First-principles data

PBEsol on r2SCAN+rVV10 geometries run on rutile TiO2 with 1 Lu for Ti and 1 F for O in 8 formula units, lowest arrangement found, stress-free, space group Imm2, the ideal rutile cell's axes a ≤ b (remark: not checked against measurements) finished: mean Z*_aa(Lu) = 3.93 e, bb component of the Born effective charge tensor averaged over Lu sites = 3.93 e, average c-axis Born charge of lutetium = 5.03 e, mean Z*_aa(Ti) = 5.89 e, bb component of the Born effective charge tensor averaged over Ti sites = 5.89 e, average c-axis Born charge of titanium = 6.93 e